Calculated properties

LiNaKP7 [P212121] was studied in DFT-r2SCAN, where its calculated band-gap energy equals 2.43 eV.
Within DFT-r2SCAN, Zr3S4 [Pm-3m] is found to have a formation energy of -1.72 eV atom⁻¹.